DFT results

Within hybrid DFT (HSE06), CuAg₃O₂ [C2/m] (remark: doubtful: the cell and its end members may not have kept one structure) is found to have an E_mix (ref. Cu₂O and Ag₂O, both Cmcm) of -34.21 meV atom⁻¹. Within DFT (PBEsol), CuAgO [Cmcm] (remark: doubtful: the cell and its end members may not have kept one structure) is found to have an E_mix (ref. Cu₂O and Ag₂O, both Cmcm) of -79.14 meV atom⁻¹.